First-principles data

At the r2SCAN+rVV10 level, the etch step (*N)2(*NH)SiF + CH2F2(g) → (*N)2SiF2 + *NH(CH2F) (CH2F2 breaking the Si-N back bond (to *NH)) on β-Si<sub>3</sub>N<sub>4</sub>(0001) terminated with 6.0 NH<sub>2</sub>/nm² and 6.0 NH/nm² (1.50 nm² cell) (remark: this method missed its lab check on barriers) shows an activation barrier (from the adsorbed state) of 3.84 eV, a transition-state energy (relative to the separated reactants) of 3.54 eV and an overall barrier (largest rise from any state to a later one) of 3.84 eV.
At the r2SCAN+rVV10 on rescaled rev-vdW-DF2 geometries level, substitutional In at the Co site 0.1 Å below the Co/Si-terminated CoSi(100) surface (In relaxes off the site) (remark: the same calculation in rev-vdW-DF2 missed its lab check on pure metals; the slab may have a lower magnetic state; the clean slab may be magnetic) shows a substitution energy (In taken from gaseous InH3 minus 3/2 H2, Co returned to ferromagnetic solid Co) of -1.70 eV.
According to RPBE, cluster of 5 Mo atoms on Co(0001) (lowest form found, unreacted with the surface) (remark: the same calculation in r2SCAN+rVV10 missed its lab check; rests on an intact structure that is metastable against reacting with the surface) has a binding energy per atom against isolated adatoms (positive if bound) of 0.90 eV, an energy to detach one atom as an isolated adatom of 0.87 eV, an energy per atom relative to the bulk metal of 1.34 eV, a binding energy per atom against free atoms (positive if bound) of 4.31 eV and an energy to split into adsorbed clusters of 3 and 2 atoms of 1.11 eV.
At the PBE0-D3(BJ) level, the gas-phase reaction [ZnF2]2 → 2 ZnF2 (remark: not checked against measurements) shows a dissociation enthalpy at 298 K of 119.0 kJ/mol and a reaction entropy at 298 K and 1 bar of 130 J/(mol K).
According to one-shot HSE06 on r2SCAN+rVV10 orbitals and geometries, an isolated slab with 6 metal-atom layers built from bulk ferroelectric Pca21 HfO<sub>2</sub> in the (001) orientation (polar axis c, 1×2 cell, with 2 × (OH⁻ added on the positive face and H⁺ added on the negative face), doped with 2 Lu for Hf and 1 O vacancy per 52 Å² cell, dopants in the middle layers) (remark: not checked against measurements) has a solution energy (taking up bixbyite Lu2O3 and giving off monoclinic HfO2) of -0.172 eV per Lu.
According to ωB97X-D3(BJ), gaseous YH3 (name: yttrium trihydride) has a zero-point energy of 0.350 eV.
At the rev-vdW-DF2 level, substitutional F at the Al site 2.2 Å below the Al/Rh-terminated RhAl(110) surface (F relaxes off the site) shows a height of F above the clean surface's top atoms of -1.02 Å, a displacement of F from the lattice site of 1.54 Å, a distance from F to the nearest Al of 1.82 Å, a Bader charge of F of -0.86 e and a largest displacement of a host atom of 0.34 Å.
At the transition-state theory on rev-vdW-DF2//r2SCAN+rVV10 level, the reaction O-H* + TiCl4 → O-TiCl3* + HCl on TiN(111) capped by 1 ML O in the next-layer N positions, with one in three O bearing H (0.93 nm² cell, gas at 10 Pa) (remark: this method missed its lab check on sticking probabilities; a structure isn't fully relaxed) shows a log10 of the net rate per site in s⁻¹, ignoring competing reactions (150 °C) of 3.0, a log10 of the net rate per site in s⁻¹, ignoring competing reactions (250 °C) of 2.4, a log10 of the net rate per site in s⁻¹, ignoring competing reactions (350 °C) of 2.1 and a log10 of the net rate per site in s⁻¹, ignoring competing reactions (450 °C) of 1.8.
At the r2SCAN+rVV10//rev-vdW-DF2 level, the reaction Al(CH3CH(CH2)CH3)(acac)* → Al(CH3CH(CH2)CH3)* + acac* on Al-terminated RuAl(100) (acac: acetylacetonate) (remark: this method puts whole depositions too far uphill) shows a reaction energy (each species adsorbed separately) of 2.46 eV.
According to DFT-r2SCAN, an In atom (bonded to 6 O at 2.04 to 2.36 Å) in amorphous InGaZnO<sub>4</sub> cooled from the melt at 270 K/ps (defect-free, quenched sample 5) (remark: such values missed their lab check, which had only other elements; a learned potential made the glass) has a quadrupole coupling C_Q of ¹¹⁵In of -147 MHz and a field-gradient asymmetry η of 0.75.
At the optB88-vdW//rev-vdW-DF2 level, the Langmuir–Hinshelwood step cyclo[C(CHCH)CCCHCH](a) + O(a) → cyclo[C(CHC)CCCHCH](a) + OH(a) over Ru(10-15) (remark: the same calculation in rev-vdW-DF2 missed its lab check) shows an activation barrier from the separately adsorbed reactants of 1.39 eV.
According to r2SCAN-D4//ωB97X-D3(BJ), the gas-phase dissociative ionization e⁻ + TiOCl → TiO⁺ + Cl + 2 e⁻ (remark: not checked against measurements) has a thermochemical threshold energy at 0 K of 11.58 eV.
According to r2SCAN+rVV10, isolated Ti atom on substrate-free 1H-MoS<sub>2</sub> single layer with a through-thickness S divacancy, one S atom missing from each face at the same lateral site (where it lands) (remark: this method missed its lab check) has a distance from the sheet's mid-plane of 1.82 Å.
According to DFT-PBEsol, In ad-cluster of 4 atoms on a freestanding MoS<sub>2</sub> sheet one layer thick, lacking one in 16 of its top S atoms (lowest form found, unreacted with the surface) (remark: the same calculation in r2SCAN+rVV10 missed its lab check; the flat form isn't level) has a binding energy per atom against free atoms (positive if bound) of 2.42 eV.
At the DFT-HSE06 level, an O interstitial (O<sub>i</sub>) in monoclinic Ga<sub>2</sub>O<sub>3</sub> (charge +1, spin 1/2, about C1 symmetry, nucleus: Ga with 4 O at 1.83 to 1.88 Å, 2.84 Å from the atom with the most spin) (remark: the isotropic part lacks core polarization) shows an isotropic ⁶⁹Ga hyperfine coupling a of -7.04 MHz and an axial ⁶⁹Ga hyperfine coupling b (A∥ = a + 2b) of 0.28 MHz.
At the r2SCAN + a wind-force scattering model level, the migration of a lattice Lu atom into a neighboring V_Lu site in LuSi [Cmcm] (3.75 Å jump with fractional vector 0, 0, -1) (remark: this method missed its lab check; its sign is often wrong in transition metals) shows an electron-wind coefficient K, the wind's effective charge times the resistivity (negative if pushed along the electron flow) (current along the jump) of -213 μΩ cm.
According to ωB97M-V//PBE0-D3(BJ), the gas-phase reaction MoCl5Br → MoCl5 + Br (remark: unsure, as CCSD(T) disagrees) has a bond dissociation enthalpy at 298 K of 17.5 kJ/mol, a Gibbs energy of reaction at 298 K and 1 bar of -24 kJ/mol, a Gibbs energy of reaction at 500 K and 1 bar of -53 kJ/mol and a Gibbs energy of reaction at 700 K and 1 bar of -82 kJ/mol.
At the HSE06 ΔSCF on r2SCAN+rVV10 geometries level, a C atom (bonded to 4 C) of intact adsorbed tBuCOOH on hydroxylated monoclinic HfO2(-111), with 2.3 terminal OH and 2.3 bridging OH per nm² (coverage 0.76 per nm²) (remark: not checked against measurements; at best metastable, as a reacted form is lower) shows a core-level C 1s binding-energy shift (relative to C bonded to 4 C in gaseous tBuCOOH) of -0.56 eV.
At the ωB97X-D3(BJ) level, the gas-phase reaction CoCp(CO) + SiH3OH → CoH(OSiH3)Cp(CO) (second reactant: a molecular model of a lone silanol, in its smallest model; surface modeled: silica) shows a H-O distance (broken bond, in the product) of 2.39 Å, a H-O Mayer bond order (broken bond, in the product) of 0.00, a Co-H distance (new bond in the product) of 1.44 Å, a Co-H Mayer bond order (new bond in the product) of 0.83, a Co-O distance (new bond in the product) of 1.87 Å and a Co-O Mayer bond order (new bond in the product) of 0.78.
At the scalar-relativistic PBE0 level, an isolated H⁰–Rb⁰ atom pair (lowest electronic state found, relative to the separate atoms) (remark: not checked against measurements) shows an interaction energy (0.25 Å apart) of 485.1 eV, an interaction energy (0.3 Å apart) of 329.2 eV, an interaction energy (0.35 Å apart) of 236.4 eV, an interaction energy (0.4 Å apart) of 176.2 eV, an interaction energy (0.45 Å apart) of 134.3 eV and an interaction energy (0.5 Å apart) of 103.5 eV.
According to dielectric-dependent range-separated hybrid r2SCAN, Mo adatom on a freestanding 2H-WS<sub>2</sub> monolayer (remark: a charge is only barely stable) has a most stable charge with Fermi level in mid gap of 1 e, a highest stable charge of 1 e and a lowest stable charge of -1 e.
According to DFT-HSE06, AlN (wurtzite), Ga content 16.7% of cation sites (stress-free, one quasi-random Al40Ga8N48 cell, single domain) (remark: not checked against measurements) has a piezoelectric constant e33 of 1.36 C/m², a piezoelectric constant e31 of -0.57 C/m², a piezoelectric constant e15 of -0.33 C/m² and a piezoelectric constant e31,f of a clamped film of -0.93 C/m².
At the DFT-r2SCAN level, an Au interstitial (Au<sub>i</sub>) in 4H-SiC [P6<sub>3</sub>mc] (in the lowest form on its migration path) (remark: a rival form or path lies close; not checked against measurements) shows a lowest principal value of the elastic dipole (positive if it expands the crystal) (charge -1, Fermi level at the valence band top) of 24.7 eV, a middle principal value of the elastic dipole (positive if it expands the crystal) (charge -1, Fermi level at the valence band top) of 24.8 eV and a highest principal value of the elastic dipole (positive if it expands the crystal) (charge -1, Fermi level at the valence band top) of 41.6 eV.
At the r2SCAN with HSE06 band edges level, a Si interstitial (Si<sub>i</sub>) in ZrO<sub>2</sub> [P4<sub>2</sub>/nmc] (remark: a lower state may be missing; the guest may have taken a host atom's site) shows a zero phonon line (hole capture at charge 0) of 4.37 eV, a relaxation energy (hole capture at charge 0) of 0.61 eV, a mean phonon energy (hole capture at charge 0) of 64 meV, a lower bound on the Huang Rhys factor (hole capture at charge 0) of 9.6, a classical barrier to nonradiative capture (hole capture at charge 0) of 5.78 eV and an emission width at 300 K (hole capture at charge 0) of 0.51 eV.
According to DFT (LDA), nickel-doped tetragonal ZrO<sub>2</sub> (space group P42/nmc) with Ni on 3.12% of its cation sites and compensating vacancies on 1.56% of its O sites (stress-free, one quasi-random Zr31NiO63 cell) (remark: the same calculation in r2SCAN+rVV10 missed its lab check) has an energy relative to the polar Pca21 phase of 0.5 meV per formula unit.
According to r2SCAN ΔSCF on r2SCAN+rVV10 geometries, a Mo atom (in C4H13MoN2; bonded to H and 2 N, and to O of the surface) of the adsorbed product of the step O-Mo(NMe2)3* → O-MoH(NMe2)2* + MeN=CH2 (earlier: Mo(NMe2)4 binds at O-H and loses NMe2 as HNMe2) on α-cristobalite SiO2(101) with 4.9 single silanols per nm² (coverage 0.61 per nm²) (remark: not checked against measurements; not fully relaxed in its magnetic state; the product may have lower forms; less sure for a transition metal in a compound) has a core-level Mo 3d5/2 binding-energy shift (relative to Mo bonded to 4 N in gaseous Mo(NMe2)4) of 1.49 eV, an initial-state part of the Mo 3d5/2 shift (relative to Mo bonded to 4 N in gaseous Mo(NMe2)4) of 2.01 eV and a final-state (screening) part of the Mo 3d5/2 shift (relative to Mo bonded to 4 N in gaseous Mo(NMe2)4) of -0.52 eV.
At the r2SCAN with semicore states level, a Zn atom (bonded to 4 O at 1.93 to 2.07 Å) in amorphous In-Ga-Zn oxide (In:Ga:Zn = 1:3:6) (defect-free, quenched sample 3) (remark: such values missed their lab check; a learned potential made the glass) shows a quadrupole coupling C_Q of ⁶⁷Zn of 17.4 MHz.
According to ωB97M-V//ωB97X-D3(BJ), the gas-phase dissociation ZnMe(OiPr) → ZnMe + OiPr (remark: not checked against measurements) has a bond dissociation energy at 0 K of 3.80 eV.
According to transition-state theory on rev-vdW-DF2//r2SCAN+rVV10, the reaction C6H5S* + H2 → PhSH + H* at a full inhibitor layer of benzenethiol (bound by PhSH + OH* → C6H5S* + H2O; 2.7 per nm²) on amorphous Al<sub>2</sub>O<sub>3</sub> film surface with an areal OH density of 7.2/nm² (1.11 nm² cell, gas at 10 Pa) (remark: r2SCAN+rVV10 missed its lab check on layers' densities and losses; a higher saddle may lie on the way; includes a surface proton's move; one patch of a glass that a learned potential made; other bonds change too; the reference surface relaxed to a lower form; the slab has a lower form) has a Arrhenius activation energy of the reaction from the adsorbed state (250 °C) of 1.33 eV and a log10 of the rate constant of the reaction from the adsorbed state in s⁻¹ (250 °C) of -1.8.
According to r2SCAN+rVV10, one vanadium atom on an unsupported, defect-free monolayer of 1T-PtS<sub>2</sub> (where it lands) (remark: this method missed its lab check) has a distance from the sheet's mid-plane of 0.62 Å.
At the rev-vdW-DF2 level, surface-bound CH<sub>3</sub>I on IrSi (011) in the b < a < c axis setting, Si-terminated (remark: this method missed its lab check) shows an adsorption energy (negative if bound) of -0.64 eV and a formation energy (against CH4(g), HI(g) and H2(g)) of 0.02 eV.
According to r2SCAN + Landauer transport, the hcp Ru(0001) / Ir2Si-terminated MnP-type IrSi(101) junction (listed from the bottom up, matched at 12:3 surface cells, strained by up to 2.1%, close-packed rows parallel) (remark: this method missed its lab check on sharp joins of pure metals; an idealized interface; may not be converged; it has moments that may be an artifact) has a specific resistance of 5.39 fΩ m², a mean electron reflection probability (incident from the lower Ru) of 92.4 %, a mean electron reflection probability (incident from the upper IrSi) of 42.8 % and a Landauer conductance per area of 0.1255 ×10¹⁵ S/m².